Computed values

| Formula | Space group | Theory | Remark | Energy of mixing from MoS2 and MoTe2 in the R3m structure [meV/atom] |
|---|---|---|---|---|
| ordered MoTe1.5S0.5 | Cm | HSE | doubtful: it includes the strain energy of another functional's geometry | 13.41 |